DFT results

## monoclinic zirconium oxide in P2<sub>1</sub>/c, #14, substitutional Sc impurity at the Zr site adjacent to a substitutional Ta impurity at the Zr site, charge -1, spin 1/2, about C1 symmetry, nucleus: Zr with 7 O at 2.05 to 2.28 Å, 3.45 Å from the atom with the most spin
DFT-HSE06 results
remark: hardly checked against measurements for such a metal; the isotropic part lacks core polarization
b(⁹¹Zr) (axial hf coupling, A∥ = a + 2b): 0.57 MHz

## bare (0001)-oriented ruthenium surface, C atom (bonded to 3 H and C; one of 3 alike) of intact adsorbed dicobalt hexacarbonyl tert-butylacetylene, θ = 0.63 nm⁻²
r2SCAN ΔSCF on r2SCAN+rVV10 geometries results
remark: not checked against measurements; partly dissociated, with a bond stretched by over 18%
initial-state part of the C 1s shift (relative to C bonded to 3 H and C in gaseous CCTBA, after adding the adsorbate-free surface's work function): 0.05 eV

## the aqueous cleavage of the Si-N bond of Si(OH)3-N(CH3)SiH3 (a cluster model of SiCN) by water (helped by H3PO4), 3 further explicit waters, etchant at 1 mol/L, associative path
ωB97M-V/SMD//B3LYP-D4 results
remark: this method missed its lab check; another of the molecules may react from a side branch more easily; ωB97M-V's Si-N barriers are far below those from measured etch rates
maximum Gibbs energy rise from the reactants or any minimum to a later transition state at 25 °C: 31.6 kJ/mol
log10(k<sub>Eyring</sub>/s⁻¹) per bond at 25 °C with 1 mol/L etchant: 7.3
Eyring log(k<sub>2</sub>/M⁻¹ s⁻¹) per bond at 25 °C and infinite dilution: 7.3

## InGaZnO4 in P2/m, Si on Ga's site next to a vacancy of Ga, with its cations ordered, net spin 1 μB at charge +1 and 0 μB at charge 0
DD-r2SCAN results
remark: one charge is never the lowest (negative U)
mass-weighted atomic displacement between the relaxed +1 and 0 charge states: 3.76 amu^½ Å
ΔR<sub>max</sub> between charge states +1 and 0: 0.29 Å